Simulation summary

compound, symmetry, case, functional, calculated smallest direct gap [eV], experiment
zinc-blende ZnSe, F-43m, +3.38% shear strain between [110] and [001], LDA, 0.935, unstrained ZnSe (F-43m): band gap 2.6 eV (0 K)